DFT results

When the (11-20) surface plane of HfLiGa [No. 187] (11.0 Å film) is calculated with DFT-r2SCAN (remark: doubtful: it includes the strain energy of another functional's geometry), the γ_surf is 1.5 J m-2.

We ran DFT-PBE on the (100) surface of Ni2PI [Pmn21] (5.2 Å film) and found that its γ_surf is 0.2 J m-2.